First-principles data

[LAK on r²SCAN geometries] amorphous In-Ga-Zn oxide (In:Ga:Zn = 2:2:1), O atom (bonded to 3 Ga; 2.62 Å from the defect) at interstitial H (charge -1; as H on metal; nearest metals In at 2.0 Å, Ga at 2.1 Å, In at 2.2 Å, Ga at 2.6 Å and Ga at 3.0 Å) (remark: such values missed their lab check; a learned potential made the glass; usually not the lowest form at this charge): ¹⁷O quadrupolar coupling constant C_Q = 5.75 MHz
[PBE0-D3(BJ)//ωB97X-D3(BJ)] gas-phase dissociation ZnMe(Me-amd) → Zn(Me-amd) + CH3, Me-amd: N,N'-dimethylacetamidinato (remark: not checked against measurements): ΔE_diss(0 K) = 3.05 eV
[r2SCAN] magnesium- and tantalum-codoped wurtzite AlN, with 25% and 12.5% of cation sites occupied, respectively, zero pressure, one Al₃₀Mg₁₂Ta₆N₄₈ SQS (remark: not checked against measurements): cell length a = 3.221 Å, unit-cell edge c = 5.064 Å
[r²SCAN on HSE06 geometries] quartz-type germania, vacancy on the O sublattice adjacent to H at an interstitial site, charge 0, spin 1/2, about C1 symmetry, nucleus: O with 2 Ge at 1.73 to 1.79 Å, 1.79 Å from the atom with the most spin (remark: this charge is never the stable one; in a test radical the isotropic part was over 25% off the all-electron value): isotropic ¹⁷O HFCC = -114 MHz, uniaxial hyperfine constant b of the oxygen-17 nucleus (A∥ = a + 2b) = -12.8 MHz
[r2SCAN] rutile SnO2 (P42/mnm), K on Sn's site: Q_Bader(K), q = -3 = 0.80 e
[HSE06 (partly with r²SCAN force constants) + T-matrix and Boltzmann transport] 2H-aluminum nitride, K incorporated on the Al sublattice, N_defect = 1e20 cm^-3, charge state -2, free-carrier scattering omitted (remark: the same calculation in r2SCAN missed its lab check on dopants that give free carriers): average phonon-defect scattering rate at 2 THz due to the mass difference only = 0.025 ns⁻¹, average phonon-defect scattering rate at 3 THz due to the mass difference only = 0.14 ns⁻¹, average phonon-defect scattering rate at 4 THz due to the mass difference only = 0.51 ns⁻¹, average phonon-defect scattering rate at 6 THz due to the mass difference only = 4.9 ns⁻¹, average phonon-defect scattering rate at 8 THz due to the mass difference only = 20 ns⁻¹, average phonon-defect scattering rate at 12 THz due to the mass difference only = 17 ns⁻¹
[DD-PBE0 on HSE06 geometries] anatase TiO2 (I41/amd), Y on Ti's site, charge +1, spin 1, about D2d symmetry, nucleus: Y with 6 O at 2.14 to 2.33 Å, part of the defect, 2.33 Å from the atom with the most spin (remark: a lower, rearranged state exists): ∫(ρ↑ − ρ↓) dV over the atom's Voronoi cell = -0.003 electrons
[transition-state theory on r²SCAN+rVV10 with RPBE's prefactor] a single Ni adatom on Ni(110) (remark: this method missed its lab check on barriers): k_hop per path along the easiest direction (T = 25 °C) = 1.5e+06 s⁻¹, k_hop per path along the easiest direction (T = 100 °C) = 2.6e+07 s⁻¹, k_hop per path along the easiest direction (T = 250 °C) = 6.4e+08 s⁻¹, k_hop per path along the easiest direction (T = 400 °C) = 3.8e+09 s⁻¹